Calculations on H substituting for O (next to 1 Ga and 2 Sc) in ScGaO3 (space group C2/c) (1 in 24) with r2SCAN+D3(BJ) yield a net spin magnetisation per cell of 1 μB and a largest on-site spin moment of 0.130 μB.

Calculations on a neutral aluminum-site vacancy (V_Al) (site 2 of 5) in Al5GaP2As4 (space group P3m1) (supercell of 48 atoms) with DFT-r2SCAN (remark: doubtful: the moment doesn't fit the electron count, so bands are partly filled on this k-mesh) yield a net spin magnetisation per cell of 1.222 μB and a largest on-site spin moment of 0.317 μB.

Calculations on substitutional titanium on the vanadium site (Ti_V) in magnesium metavanadate (space group C2/m) (1 in every 12 substituted) with DFT-PBEsol yield a net spin magnetisation per cell of 1 μB and a largest on-site spin moment of 0.395 μB.

With r2SCAN+rVV10, we obtain for substitutional platinum on the aluminum site (Pt_Al) in chalcopyrite copper aluminium ditelluride (1 in every 10 substituted) (remark: doubtful) a net spin magnetisation per cell of 0.000 μB and a largest on-site spin moment of 0.000 μB.